Simulation summary

r2SCAN gives In2Ga2PAs3 (P3m1) (+1.2% uniaxial strain along [0001]) an energy difference ΔE with respect to the unstrained lattice of 1.471 meV per atom and a uniaxial normal stress (compression negative) of 1.571 GPa.